DFT results

## In3AsSe3 in Cm, P on Se's site, site 2a at 0.68 0 0.53
HSE06 hybrid DFT results
remark: further charges may be stable
(+/0) charge transition level above the VBM: 0.33 eV
(+/0) charge transition level below the CBM: 0.57 eV
(0/-) charge transition level above the VBM: 0.35 eV
(0/-) charge transition level below the CBM: 0.55 eV

## CuP2Se in Pbca, As on Se's site
HSE06 hybrid DFT results
(0/-) charge transition level above the VBM: 0.67 eV
(0/-) charge transition level below the CBM: 0.79 eV

## two-layer pseudowollastonite (CaSiO₃), nitrogen at the oxygen position (N_O), site 8f at 0.11 0.31 0.75
HSE06 hybrid DFT results
remark: further charges may be stable
(0/-) charge transition level above the VBM: 2.14 eV
(0/-) charge transition level below the CBM: 4.40 eV

## MgZn₂O₃ in Imm2, no. 44, fluorine at the oxygen position (F_O), site 2b at 0 0.5 0.74
r2SCAN with HSE06 band edges results
(+/0) charge transition level above the VBM: 3.14 eV
(+/0) charge transition level below the CBM: 0.06 eV

## Mg3ZnO4 in Cmmm, interstitial Zn
HSE06 hybrid DFT results
remark: further charges may be stable
(2+/+) charge transition level above the VBM: 4.33 eV
(2+/+) charge transition level below the CBM: 0.95 eV

## MgCoBO₄ in Pnma, no. 62, nitrogen at the oxygen position (N_O), site 4c at 0.42 0.25 0.25
r2SCAN with HSE06 band edges results
(+/0) charge transition level above the VBM: 1.28 eV
(+/0) charge transition level below the CBM: 3.12 eV
(0/-) charge transition level above the VBM: 2.88 eV
(0/-) charge transition level below the CBM: 1.53 eV

## YScO2Se in P21/m, Se on O's site, site 2e at 0.97 0.25 0.1
HSE06 hybrid DFT results
(2+/0) charge transition level above the VBM: 1.43 eV
(2+/0) charge transition level below the CBM: 1.82 eV

## Y₂Hf₂O₅Se₂ in I4/mmm, no. 139, vacancy on the yttrium sublattice (V_Y)
r2SCAN with HSE06 band edges results
(2-/3-) charge transition level above the VBM: 0.88 eV
(2-/3-) charge transition level below the CBM: 2.22 eV

## ordered Cd₀.₈Zn₀.₂Te in R3m, no. 160, vacancy on the zinc sublattice (V_Zn)
r2SCAN+rVV10 with HSE06 band edges results
(2+/0) charge transition level above the VBM: 0.02 eV
(2+/0) charge transition level below the CBM: 1.55 eV
(-/2-) charge transition level above the VBM: 0.66 eV
(-/2-) charge transition level below the CBM: 0.92 eV

## MgGeTe₂ in R-3m, no. 166, vacancy on the germanium sublattice (V_Ge)
HSE06 hybrid DFT results
remark: further charges may be stable
(0/-) charge transition level above the VBM: 0.00 eV
(0/-) charge transition level below the CBM: 0.63 eV
(-/2-) charge transition level above the VBM: 0.00 eV
(-/2-) charge transition level below the CBM: 0.63 eV

## Ag₂Ga₂TeS₃ in C2, no. 5, vacancy on the gallium sublattice (V_Ga)
HSE06 hybrid DFT results
remark: further charges may be stable
(+/-) charge transition level above the VBM: 0.75 eV
(+/-) charge transition level below the CBM: 1.17 eV
(-/2-) charge transition level above the VBM: 1.35 eV
(-/2-) charge transition level below the CBM: 0.56 eV
(2-/3-) charge transition level above the VBM: 1.50 eV
(2-/3-) charge transition level below the CBM: 0.42 eV

## Ti3Sn7O20 in Cmmm, F on O's site, site 8o at 0.2 0 0.3
HSE06 hybrid DFT results
remark: further charges may be stable
(+/0) charge transition level above the VBM: 3.24 eV
(+/0) charge transition level below the CBM: 0.46 eV

## monoclinic HfO2 in P21/c, La on Hf's site next to interstitial F
HSE06 hybrid DFT results
remark: the host may rearrange around La_Hf–F_i(0)
(0/2-) charge transition level above the VBM: 1.94 eV
(0/2-) charge transition level below the CBM: 3.75 eV

## ordered SnTe₀.₅S₁.₅ in C2/m, no. 12, fluorine at the tellurium position (F_Te)
DD-RSH-CAM results
remark: further charges may be stable
(+/0) charge transition level above the VBM: 1.20 eV
(+/0) charge transition level below the CBM: 0.03 eV

## BiGeTe₃ in P-31m, no. 162, antimony at the tellurium position (Sb_Te)
r2SCAN+rVV10 with HSE06 band edges results
(+/0) charge transition level above the VBM: 0.01 eV
(+/0) charge transition level below the CBM: 0.74 eV
(0/-) charge transition level above the VBM: 0.01 eV
(0/-) charge transition level below the CBM: 0.74 eV

## layered perovskite Ca₃Ti₂O₇, gadolinium at the calcium position (Gd_Ca), site 4a at 0 0.25 0
HSE06 hybrid DFT results
remark: further charges may be stable; 4f levels left out
(+/0) charge transition level above the VBM: 4.06 eV
(+/0) charge transition level below the CBM: 0.00 eV